At the HSEsol level, silver tin diselenide [R-3m, no. 166] shows a computed electronic band gap of 0.00 eV.